Sc2Hf3N6 in C2/m by DFT (r2SCAN) -> density 8.58 g cm⁻³, decomposition energy (negative if stable) 35 meV per atom, crystal binding energy relative to isolated atoms 7.04 eV/atom
Ti8Ge3N6 in P-6m2 by DFT (r2SCAN) -> density 5.81 g cm⁻³, decomposition energy (negative if stable) 38 meV per atom, crystal binding energy relative to isolated atoms 6.07 eV/atom, DOS at the Fermi level 0.44 per eV per atom
HfZn in Pm-3m, (100) surface by DFT (r2SCAN) -> specific surface energy 2.10 J m-2
FeRuP in P-62m, (11-21) surface by DFT (r2SCAN) -> specific surface energy 1.60 J m-2
Y2NiRu in Fm-3m by DFT (r2SCAN) -> volume per atom 19.5 Å³ per atom
AlHfF7 in Pnma, (110) surface by DFT (r2SCAN) -> IP 10.17 eV
K2PtTe3 in C2/m by r²SCAN+rVV10 -> K_0 31 GPa
BiGaO3 in R-3c by DFT (r2SCAN) -> volume per atom 11.6 Å³ per atom
LaNiGa in Pnma by DFT (r2SCAN) -> K_0 75 GPa
Pd2GaSn3 in R3m by DFT (r2SCAN) -> net magnetization 0.00 μ_B/atom
AcSnGe in Cmcm by DFT-LDA -> volume per atom 28.1 Å³ per atom
Na4GaVN4 in I222 by DFT (r2SCAN) -> volume per atom 13.5 Å³ per atom
Cs2CoO2 in I4/mmm by r²SCAN+rVV10 (remark: the magnetic order is undecided) -> net magnetization 0.00 μ_B/atom
Rb2ZrTe3O12 in R-3m by DFT (r2SCAN) -> K_0 117 GPa
Ti7C5As4 in R-3m by DFT (r2SCAN) -> density 5.07 g cm⁻³, crystal binding energy relative to isolated atoms 5.97 eV/atom, DOS at the Fermi level 0.184 per eV per atom
Y7Cu16TaO32 in C2 by r²SCAN+U (remark: the magnetic order is undecided) -> net magnetization 0.18 μ_B/atom